First-principles data

SnGeBi4Se8, 2D form, +0.5% equibiaxial in-plane strain / r2SCAN / strain energy: 0.281 meV/atom / average in-plane stress (tensile positive): 0.518 N/m
YGdO3 (space group #156), +2% uniaxial deformation along [1-100] / PET-OMat-S+D3(BJ) (machine-learned potential) / strain energy: 1.084 meV/atom / tension-positive uniaxial stress: 1.207 GPa
Ba3HfSn2O9 (space group #123), (001) biaxial strain, ε = -1% / PET-OMat-S (machine-learned potential) / strain energy: 2.855 meV/atom / direction-averaged in-plane stress σip (positive for tension): -3.148 GPa
TiRuO4 (space group P-421m), +1% uniaxial strain along [001] / SevenNet-0 (machine-learned potential) / strain energy: 0.612 meV/atom / tension-positive uniaxial stress: 1.770 GPa
Cu2InGaSe4 (space group I-4), -2% biaxial strain in the (001) plane / LDA / strain energy: 4.387 meV/atom / direction-averaged in-plane stress σip (positive for tension): -1.579 GPa
TiGaSb (space group #43), (010) plane strained biaxially by +2.4%, remaining dimensions unchanged / MACE-MPA-0 (machine-learned potential) / strain energy: 10.27 meV/atom / direction-averaged in-plane stress σip (positive for tension): 3.462 GPa
HfTa3 (space group #65), +3% uniaxial deformation along [001] / CHGNet 0.3.0 (machine-learned potential) / strain energy: 4.328 meV/atom / tension-positive uniaxial stress: 2.651 GPa
ordered InP0.2As0.8 (space group #8), (001) biaxial strain, ε = -4.5% / r2SCAN / strain energy: 37.38 meV/atom / direction-averaged in-plane stress σip (positive for tension): -4.897 GPa
niobium phosphide (space group #109), (001) biaxial strain, ε = +0.75% / PBE / strain energy: 1.906 meV/atom / direction-averaged in-plane stress σip (positive for tension): 2.321 GPa
Hf2Zr2Si3Ge (space group Pm), +2.4% biaxial strain in the (001) plane / PET-MAD-S 1.6 (machine-learned potential) / strain energy: 14.34 meV/atom / direction-averaged in-plane stress σip (positive for tension): 5.259 GPa
Ca3Zr3Sn2C2 (space group #115), (100) biaxial strain, ε = -0.5% / SevenNet-0 (machine-learned potential) / strain energy: 0.470 meV/atom / direction-averaged in-plane stress σip (positive for tension): -0.730 GPa
WC-type niobium nitride (space group #187), (0001) biaxial strain, ε = +1% / PET-MAD-S 1.6 (machine-learned potential) / strain energy: 3.979 meV/atom / direction-averaged in-plane stress σip (positive for tension): 5.806 GPa